DFT results

With PBEsol + Boltzmann transport with a constant mean free path, we obtain for B2 RhSc (r2SCAN structure) (remark: the same calculation in r2SCAN missed its lab check) a weak-field ordinary Hall coefficient at 295 K of 1.27 ×10⁻¹⁰ m³/C.